First-principles data

Crystal & Space group & Functional & Remark & Result \\
\hline
Ni3CuAl2 & P3m1 & MACE-MPA-0 (machine-learned potential) & - & Hill shear modulus 56.15 GPa; E_VRH 148.9 GPa; elastic stiffness c11 219.2 GPa; elastic stiffness c12 98.64 GPa; elastic stiffness c13 90.45 GPa; elastic stiffness c33 293.4 GPa \\
triclinic FeGa₃La₄O₁₂ & P-1 & HSE06 & - & Hill shear modulus 88.32 GPa; E_VRH 227.3 GPa; maximum local spin moment 4.147 Bohr magnetons; polycrystalline Poisson's ratio ν (Hill average) 0.287; isotropic aggregate VP 6.467 km/s; transverse wave speed cT in a polycrystalline solid 3.535 km/s \\
hexagonal Co₇Mn & P-6m2 & MEAM (force field) & - & Hill shear modulus 77.81 GPa; E_VRH 205.7 GPa; elastic stiffness c11 306.6 GPa; elastic stiffness c12 144.7 GPa; elastic stiffness c13 128.2 GPa; elastic stiffness c33 318.9 GPa \\
tetragonal Ba₂N₅Zr₂ & P4/mmm & MACE-MPA-0 (machine-learned potential) & - & Hill shear modulus 32.20 GPa; E_VRH 86.98 GPa; elastic stiffness c11 142.8 GPa; elastic stiffness c12 103.1 GPa; elastic stiffness c13 62.94 GPa; elastic stiffness c33 137.1 GPa \\
monoclinic Mg₂O₅Te & C2/c & MACE-MPA-0 (machine-learned potential) & - & Hill shear modulus 63.30 GPa; E_VRH 162.8 GPa; polycrystalline Poisson's ratio ν (Hill average) 0.286; isotropic aggregate VP 6.743 km/s; transverse wave speed cT in a polycrystalline solid 3.691 km/s; Debye temperature ΘD from the average sound velocity 543.7 K \\
tetragonal Cd₅OSe₄ & I-4m2 & PBEsol & - & Hill shear modulus 14.03 GPa; E_VRH 38.98 GPa; elastic stiffness c11 89.47 GPa; elastic stiffness c12 44.85 GPa; elastic stiffness c13 52.50 GPa \\
orthorhombic Al₂Ga₃N₆Sc & C222 & PBEsol & - & Hill shear modulus 84.16 GPa; E_VRH 218.9 GPa; polycrystalline Poisson's ratio ν (Hill average) 0.300; isotropic aggregate VP 7.913 km/s; transverse wave speed cT in a polycrystalline solid 4.227 km/s \\
tetragonal Ga₂SnTe & I-42d & PET-OMat-S (machine-learned potential) & - & Hill shear modulus 19.10 GPa; E_VRH 48.54 GPa; elastic stiffness c11 52.05 GPa; elastic stiffness c12 28.29 GPa; elastic stiffness c13 25.82 GPa; elastic stiffness c33 53.57 GPa \\
orthorhombic Ag₆Al₆Ti & Immm & EAM (force field) & - & Hill shear modulus 25.86 GPa; E_VRH 70.52 GPa; polycrystalline Poisson's ratio ν (Hill average) 0.363; isotropic aggregate VP 4.496 km/s; transverse wave speed cT in a polycrystalline solid 2.083 km/s; Debye temperature ΘD from the average sound velocity 264.8 K \\
cubic F₄LiNa₂ & Fd-3m & SevenNet-l3i5 (machine-learned potential) & - & Hill shear modulus 6.49 GPa; E_VRH 18.32 GPa; elastic stiffness c11 45.93 GPa; elastic stiffness c12 29.26 GPa; elastic stiffness c44 5.48 GPa; polycrystalline Poisson's ratio ν (Hill average) 0.412 \\
monoclinic Ag₂AuSb₄ & C2/m & PET-OMAD-S (machine-learned potential) & - & Hill shear modulus 7.42 GPa; E_VRH 21.54 GPa; polycrystalline Poisson's ratio ν (Hill average) 0.451; isotropic aggregate VP 3.029 km/s; transverse wave speed cT in a polycrystalline solid 0.903 km/s; Debye temperature ΘD from the average sound velocity 107.0 K \\
SrPdSn4 & Cmcm & PET-OMAD-S (machine-learned potential) & - & Hill shear modulus 15.04 GPa; E_VRH 41.48 GPa; polycrystalline Poisson's ratio ν (Hill average) 0.379; isotropic aggregate VP 3.225 km/s; transverse wave speed cT in a polycrystalline solid 1.425 km/s; Debye temperature ΘD from the average sound velocity 163.8 K \\
rhombohedral Al₃As₆Ga₂In & R3 & PET-MAD-S 1.6+D3(BJ) (machine-learned potential) & - & Hill shear modulus 37.26 GPa; E_VRH 94.29 GPa; elastic stiffness c11 122.6 GPa; elastic stiffness c12 46.63 GPa; elastic stiffness c13 30.34 GPa; elastic stiffness c33 143.0 GPa \\
tetragonal CuFeRh & P4/nmm & MACE-MPA-0 (machine-learned potential) & - & Hill shear modulus 62.74 GPa; E_VRH 165.1 GPa; elastic stiffness c11 259.9 GPa; elastic stiffness c12 74.73 GPa; elastic stiffness c13 124.8 GPa; elastic stiffness c33 180.7 GPa \\
tetragonal PbSi₃ & P-4m2 & MACE-MPA-0 (machine-learned potential) & - & Hill shear modulus 22.48 GPa; E_VRH 59.55 GPa; elastic stiffness c11 86.58 GPa; elastic stiffness c12 31.28 GPa; elastic stiffness c13 46.89 GPa; elastic stiffness c33 89.43 GPa \\
rhombohedral Fe₂Mn₃Ni₂Pt & R3m & PET-OMat-S (machine-learned potential) & - & Hill shear modulus 74.69 GPa; E_VRH 187.4 GPa; elastic stiffness c11 249.8 GPa; elastic stiffness c12 63.83 GPa; elastic stiffness c13 56.13 GPa; elastic stiffness c33 294.9 GPa \\
Ni2RhAl5 & Imm2 & SevenNet-l3i5 (machine-learned potential) & - & Hill shear modulus 29.94 GPa; E_VRH 84.34 GPa; polycrystalline Poisson's ratio ν (Hill average) 0.408; isotropic aggregate VP 5.938 km/s; transverse wave speed cT in a polycrystalline solid 2.335 km/s; Debye temperature ΘD from the average sound velocity 331.5 K \\
trigonal Ca₆F₆O₂S & P-31m & rVV10 & - & Hill shear modulus 41.43 GPa; E_VRH 106.5 GPa; elastic stiffness c11 133.9 GPa; elastic stiffness c12 60.60 GPa; elastic stiffness c13 57.67 GPa \\
quaternary Heusler AlCoFeTi & - & MACE-MPA-0 (machine-learned potential) & - & Hill shear modulus 111.7 GPa; E_VRH 280.4 GPa; elastic stiffness c11 315.2 GPa; elastic stiffness c12 128.6 GPa; elastic stiffness c44 126.0 GPa; polycrystalline Poisson's ratio ν (Hill average) 0.255 \\
rhombohedral Cd₆S₂Se₅Zn & R3m & Stillinger-Weber (force field) & - & Hill shear modulus 33.16 GPa; E_VRH 83.45 GPa; elastic stiffness c11 107.9 GPa; elastic stiffness c12 36.31 GPa; elastic stiffness c13 31.33 GPa; elastic stiffness c33 104.4 GPa \\
W2SnS5Te & Cm & PET-MAD-S 1.6+D3(BJ) (machine-learned potential) & doubtful: it relaxed to a cell whose proportions differ from the given one's by over 8% & Hill shear modulus 27.94 GPa; E_VRH 69.17 GPa; polycrystalline Poisson's ratio ν (Hill average) 0.238 \\
Ba2C3 & Pnnm & MACE-MPA-0 (machine-learned potential) & doubtful & Hill shear modulus 13.46 GPa; E_VRH 36.24 GPa; polycrystalline Poisson's ratio ν (Hill average) 0.346; isotropic aggregate VP 3.595 km/s; transverse wave speed cT in a polycrystalline solid 1.742 km/s; Debye temperature ΘD from the average sound velocity 204.2 K \\
MgTlO6I & P312 & PBEsol & - & Hill shear modulus 50.47 GPa; E_VRH 133.1 GPa; elastic stiffness c11 222.6 GPa; elastic stiffness c12 99.19 GPa; elastic stiffness c13 76.95 GPa; elastic stiffness c33 165.6 GPa \\
rhombohedral CuOScSe & R-3m & SevenNet-0 (machine-learned potential) & - & Hill shear modulus 39.32 GPa; E_VRH 105.6 GPa; elastic stiffness c11 146.0 GPa; elastic stiffness c12 90.29 GPa; elastic stiffness c13 87.08 GPa; elastic stiffness c33 194.3 GPa \\